Simulation summary

We ran PET-OMAD-S+D3(BJ) (machine-learned potential) on CdSSe₄Zn₄ [I4̄m2, no. 119] and found that its bulk modulus is 67 GPa.
We ran DFT (PBEsol) on CdB2GeO6 [R-3] and found that its bulk modulus is 159 GPa.
We ran hybrid DFT (HSE06) on LaZr2Ir2 [I4/mmm] and found that its bulk modulus is 134 GPa.
We ran PET-OMat-S (machine-learned potential) on CaPt₄YZn₂ [P6̄m2, no. 187] and found that its bulk modulus is 82 GPa.